First-principles data

compound & symmetry & case & method & remark & result & experiment \\
\hline
Mg6HgO8 & No. 225 & - & r2SCAN & - & mass density 5.04 g/cm3; signed distance to the hull of all other phases (positive above) 179 meV atom⁻¹; cohesive energy Ec 4.49 eV per atom & - \\
SrLaMo & No. 139 & - & r2SCAN & - & E_f 0.35 eV per atom & - \\
MgRuO4 & No. 109 & - & r2SCAN & not an altermagnet & spin polarisation of the current along its most favourable direction 0.00 %; maximum altermagnetic spin splitting 0.00 eV; avg. altermagnetic splitting ΔE_avg 0.000 eV & - \\
Fe9Ge & No. 5 & - & r2SCAN & - & mass density 7.82 g/cm3; signed distance to the hull of all other phases (positive above) 100 meV atom⁻¹; cohesive energy Ec 4.54 eV per atom; density of states at the Fermi level 0.50 per eV per atom & Fe0.9Ge0.1 (α solid solution, Im-3m): density = 7.97 g/cm³ (heat treated at 1000 C) \\
MgNiAs(210) surface & No. 62 & nonmagnetic calculation & r2SCAN & - & electron work function 4.25 eV & - \\
Cu2VO3 & No. 4 & - & r2SCAN+U & - & mass density 5.60 g/cm3; signed distance to the hull of all other phases (positive above) 35 meV atom⁻¹ & - \\
Mg2CrTiN4 & No. 12 & - & r2SCAN & - & shear modulus G 159 GPa; modulus of elasticity 381 GPa & - \\
Mn2MoN3 & No. 8 & - & r2SCAN & - & shear modulus G 45 GPa; modulus of elasticity 121 GPa & - \\
ordered CrTe0.5Se0.5 & No. 187 & - & r2SCAN & - & net magnetic moment μ 2.00 μB/atom & - \\
Ga2TeF4 & No. 129 & - & r2SCAN+rVV10 & - & net magnetic moment μ 0.00 μB/atom & - \\
Fe4CoSiB2 & I4/mcm & (112) surface & r2SCAN & - & electron work function 4.25 eV & - \\
BeMnO3 & No. 148 & - & the RPA on the spins' coupling (on r2SCAN+U's orbitals) & - & E_AFM − EFM (RPA) -27 meV per magnetic atom & - \\
Ta3Sb4 & No. 220 & - & r2SCAN+rVV10 & - & mass density 11.41 g/cm3; signed distance to the hull of all other phases (positive above) 655 meV atom⁻¹; cohesive energy Ec 4.73 eV per atom; density of states at the Fermi level 1.09 per eV per atom & - \\
AuTaWTe5 & No. 10 & - & r2SCAN+rVV10 & - & volume per atom 26.6 Å^3/atom & - \\
ZnBe2Se3 & P42/mmc & - & r2SCAN+rVV10 & - & volume per atom 18.9 Å^3/atom & - \\
(O2)Al2F8 & No. 71 & - & r2SCAN+rVV10 & - & E_f -2.52 eV per atom & - \\